Calculations on Ca2SbTaO6 (I4/m) (at 6 GPa) with r2SCAN+D3(BJ) yield an atomic volume of 13.0 Å³/atom. Calculations on Ni₃MnO₄ (#10) (+2% isotropic strain within the (001) plane) with PBEsol yield a distance from oxygen to the furthest atom in its first coordination sphere of 2.155 Å and a (001) out-of-plane strain of -1.692 %. With HSE06@PBE, we obtain for a two-dimensional (2D) nanosheet of GeS a calculated VBM–CBM gap of 1.86 eV. Calculations on Al₂GaInP₄ (#6) (+0.75% uniaxial deformation along [010]) with r2SCAN yield an electron effective mass of 0.29 m_0. With RPBE, we obtain for NbTaO₅ (#11) (+1.2% isotropic strain within the (001) plane) a calculated direct gap Eg,dir of 1.971 eV. With r2SCAN, we obtain for Al3PAs2 (Imm2) a calculated VBM–CBM gap of 1.79 eV. With WC, we obtain for Mo₃TiN₄ (#10) an atomic volume of 9.8 Å³/atom. With PET-OMat-S (machine-learned potential), we obtain for cubic InP (#216) a compression modulus of 58 GPa. In experiments on InP (F-43m), the bulk modulus is 71 GPa (cubic). Calculations on TeSe5 (C2) (C2 order with 17% unlike pairs) with MS2 (remark: doubtful: it includes the strain energy of another functional's geometry) yield a ΔHf of 0.04 eV per atom. With HSE06, we obtain for Tl₄C₂TeSe (#160) (remark: doubtful: the step to a band edge, which was taken from another method's bands, may not hold here) a calculated VBM–CBM gap of 0.00 eV. Calculations on AlOs₃YSi (#194) with PBE yield a ΔHf of -0.33 eV per atom. Calculations on WGeSi (#107) ([100], [001] shear strain component = +3.38%) with CHGNet 0.3.0 (machine-learned potential) yield an energy relative to the unstrained structure of 1.764 meV atom⁻¹ and a shear stress of 1.264 GPa. Calculations on Ti₃WTe₈ (#187) with rVV10 yield a theoretical density of 6.649 g/cm3, a mean nearest-neighbor separation of 2.806 Å, a unit-cell edge length a of 3.746 Å, a c of 27.71 Å and an average of the 6 shortest interatomic distances from the Ti site of 2.809 Å. With PBEsol, we obtain for calcite-type MnCO₃ a largest atomic spin magnetic moment of 4.121 μ_B. As measured, MnCO3 (R-3c) has an ordered moment of 5 μB (calcite, for Mn). Calculations on a two-dimensional (2D) nanosheet of SnTiSSe₃ (uniaxial ε = +1% along the shortest lattice translation) with PET-MAD-S 1.6 (machine-learned potential) yield an energy relative to the unstrained structure of 0.621 meV atom⁻¹ and a uniaxial stress (tension positive) of 0.504 N/m. With PBE, we obtain for TiSiC₂ (#186) (+3% isotropic strain within the (0001) plane) an electron effective mass of 0.44 m_0.